With r2SCAN meta-GGA, we obtain for the (11-20) surface of In4NP3 in R3m (6.1 Å film) (remark: doubtful: it includes the strain energy of another functional's geometry) a surface energy σ of 0.69 J/m2.